Simulation summary

compound & symmetry & functional & remark & energy of mixing ΔE_mix (reference states: Zr6CoAlSb and Zr6CoInSb, both in space group P-62m) [meV atom⁻¹] \\
\hline
Zr12Co2AlInSb2 & P-6, No. 174 & DFT-LDA & doubtful: it includes the strain energy of another functional's geometry & 1.006 \\